DFT results

## hafnia (HfO₂) in Pca2₁, orthorhombic, La-for-Hf substitution
DFT-r2SCAN results
magnitude of the La displacement from its lattice site for defect charge +1: 0.21 Å